Calculated properties

Calculations on Ca4As2ClI in R-3m with HSE yield an elastic stiffness constant C13 of 17.27 GPa, an elastic stiffness constant C33 of 48.94 GPa, an elastic stiffness constant C44 of 15.24 GPa, a Voigt-Reuss-Hill Poisson ratio ν_VRH of 0.261, a speed of sound (longitudinal, polycrystalline) of 4.148 km/s and a transverse elastic wave velocity in the polycrystal of 2.359 km/s.

With GGA-PBEsol, we obtain for ZnAgAsS4 in I-4, #82 an elastic stiffness constant C13 of 29.52 GPa, an elastic stiffness constant C33 of 57.06 GPa, an elastic stiffness constant C44 of 29.40 GPa, a Voigt-Reuss-Hill Poisson ratio ν_VRH of 0.255, a speed of sound (longitudinal, polycrystalline) of 4.013 km/s and a transverse elastic wave velocity in the polycrystal of 2.303 km/s.

Calculations on Zn2Mg2BeTe5 in R3m, #160 with GGA-PBEsol yield an elastic stiffness constant C13 of 27.98 GPa, an elastic stiffness constant C33 of 87.51 GPa, an elastic stiffness constant C44 of 12.75 GPa, a Voigt-Reuss-Hill Poisson ratio ν_VRH of 0.327, a speed of sound (longitudinal, polycrystalline) of 3.775 km/s and a transverse elastic wave velocity in the polycrystal of 1.915 km/s.

Calculations on W2RhAg in I4/mmm with GGA-PBEsol yield an elastic stiffness constant C13 of 189.7 GPa, an elastic stiffness constant C33 of 398.5 GPa, an elastic stiffness constant C44 of 144.9 GPa, an orientationally averaged unscreened plasma frequency of 5.283 eV, a Drude plasma frequency for light polarized in the basal plane of 5.580 eV and a ħω_p,c of 4.632 eV.

With GGA-PBEsol, we obtain for AlNi2Y in P4/mmm, #123 an elastic stiffness constant C13 of 110.0 GPa, an elastic stiffness constant C33 of 194.6 GPa, an elastic stiffness constant C44 of 43.16 GPa, an orientationally averaged unscreened plasma frequency of 5.464 eV, a Drude plasma frequency for light polarized in the basal plane of 5.325 eV and a ħω_p,c of 5.732 eV.

With GGA-PBEsol, we obtain for Ca4As2HI in R-3m, #166 an elastic stiffness constant C13 of 25.65 GPa, an elastic stiffness constant C33 of 29.06 GPa, an elastic stiffness constant C44 of 24.51 GPa, a Voigt-Reuss-Hill Poisson ratio ν_VRH of 0.274, a speed of sound (longitudinal, polycrystalline) of 3.921 km/s and a transverse elastic wave velocity in the polycrystal of 2.189 km/s.

Calculations on KRbS in P4_2/mmc, #131 with GGA-PBEsol yield an elastic stiffness constant C13 of 11.36 GPa, an elastic stiffness constant C33 of 33.47 GPa, an elastic stiffness constant C44 of 6.83 GPa, a Voigt-Reuss-Hill Poisson ratio ν_VRH of 0.305, a speed of sound (longitudinal, polycrystalline) of 3.504 km/s and a transverse elastic wave velocity in the polycrystal of 1.857 km/s.

With optB88-vdW, we obtain for Tl2SeI4 in I4/mmm, #139 an elastic stiffness constant C13 of 7.12 GPa, an elastic stiffness constant C33 of 21.40 GPa, an elastic stiffness constant C44 of 5.65 GPa, a Voigt-Reuss-Hill Poisson ratio ν_VRH of 0.293, a speed of sound (longitudinal, polycrystalline) of 2.032 km/s and a transverse elastic wave velocity in the polycrystal of 1.100 km/s.

With GGA-PBEsol, we obtain for ZrGaAl2 in I4/mmm an elastic stiffness constant C13 of 45.39 GPa, an elastic stiffness constant C33 of 212.6 GPa, an elastic stiffness constant C44 of 88.20 GPa, an orientationally averaged unscreened plasma frequency of 4.741 eV, a Drude plasma frequency for light polarized in the basal plane of 4.906 eV and a ħω_p,c of 4.392 eV.

With r²SCAN, we obtain for SnZr2 in I4/mmm, #139 an elastic stiffness constant C13 of 74.28 GPa, an elastic stiffness constant C33 of 167.8 GPa, an elastic stiffness constant C44 of 78.67 GPa and a Voigt-Reuss-Hill Poisson ratio ν_VRH of 0.290.

Calculations on Ru4V3Hf in P4/mmm, #123 with GGA-PBEsol yield an elastic stiffness constant C13 of 205.9 GPa, an elastic stiffness constant C33 of 286.8 GPa, an elastic stiffness constant C44 of 89.00 GPa, a maximum spin magnetic moment on a single atom of 1.023 μ_B, a Voigt-Reuss-Hill Poisson ratio ν_VRH of 0.354 and a speed of sound (longitudinal, polycrystalline) of 5.651 km/s.

With GAM, we obtain for ordered Mg0.5Zn0.5Se in R3m, #160 an elastic stiffness constant C13 of 24.47 GPa, an elastic stiffness constant C33 of 84.61 GPa, an elastic stiffness constant C44 of 16.01 GPa, a Voigt-Reuss-Hill Poisson ratio ν_VRH of 0.301, a speed of sound (longitudinal, polycrystalline) of 4.248 km/s and a transverse elastic wave velocity in the polycrystal of 2.268 km/s.